Simulation summary

crystal	space group	system	theory	remark	lattice parameter c [Å]	d_min(Ti–first shell) [Å]	experiment
tetragonal PbTiO3	P4mm	-2.4% biaxial strain in the (001) plane	PBEsol	doubtful	4.606	1.749	unstrained PbTiO3 (tetragonal perovskite, P4mm): a = 3.899, c = 4.153 Å (298 K)